Simulation summary

Within HSE06, an AlSb(100) (F-43m)/ZnSnSb2(100) (I-42d) stack, lattice match 3 (remark: not checked against measurements) is found to have a valence band lineup (AlSb measured from ZnSnSb2) of -0.55 eV and a conduction band lineup (AlSb measured from ZnSnSb2) of 0.64 eV.